C (Fd-3m), Mo substitutional, charge +1, 1 unpaired electron, no free-carrier scattering, 1e20 defects/cm³
functional: PBEsol (partly with r2SCAN force constants) + T-matrix and Boltzmann transport
remark: the same calculation in r2SCAN missed its lab check on dopants that give free carriers; leaves out scattering by the defect's spin or reorientation; rough, as its electronic state depends on the k-points; sensitive to a small gap between the defect's levels
lattice contribution to the thermal conductivity at 200 K: 303 W/m·K
lattice contribution to the thermal conductivity at 400 K: 336 W/m·K
lattice contribution to the thermal conductivity at 600 K: 329 W/m·K

3C-SiC (F-43m), Ni on C's site, neutral, 1e20 defects/cm³
functional: PBEsol (partly with r2SCAN force constants) + T-matrix and Boltzmann transport
remark: the same calculation in r2SCAN missed its lab check; may not be converged in the phonon mesh; from a small supercell, whose images affect the defect strongly; the force constants are rough
lattice contribution to the thermal conductivity at 200 K: 138 W/m·K
lattice contribution to the thermal conductivity at 400 K: 98.9 W/m·K
lattice contribution to the thermal conductivity at 600 K: 77.9 W/m·K

α-Ga2O3 (R-3c), B on Ga's site, neutral, B relaxed off the site, 1e20 defects/cm³, averaged over directions
functional: r2SCAN + T-matrix and Boltzmann transport
remark: this method missed its lab check; the change in the bonds probably reaches beyond the atoms calculated
lattice contribution to the thermal conductivity at 200 K: 21.6 W/m·K
lattice contribution to the thermal conductivity at 400 K: 10.4 W/m·K
lattice contribution to the thermal conductivity at 600 K: 7.01 W/m·K

alpha-Al2O3 (R-3c), substitutional W on the Al site, neutral, 3 unpaired electrons, 1e20 defects/cm³, averaged over directions
functional: r2SCAN + T-matrix and Boltzmann transport
remark: this method missed its lab check; leaves out scattering by the defect's spin or reorientation; may not be converged in the phonon mesh
lattice contribution to the thermal conductivity at 200 K: 38.8 W/m·K
lattice contribution to the thermal conductivity at 400 K: 19.7 W/m·K
lattice contribution to the thermal conductivity at 600 K: 13.8 W/m·K

ZnInGaO4 (R3m), substitutional Pt on the In site, ordered model, charge +1, no free-carrier scattering, 1e20 defects/cm³, averaged over directions
functional: r2SCAN + T-matrix and Boltzmann transport
remark: this method missed its lab check on dopants that give free carriers; the defect's scattering is probably a little low; the real, disordered material conducts heat much less well
lattice contribution to the thermal conductivity at 200 K: 37.8 W/m·K
lattice contribution to the thermal conductivity at 400 K: 16.1 W/m·K
lattice contribution to the thermal conductivity at 600 K: 10.3 W/m·K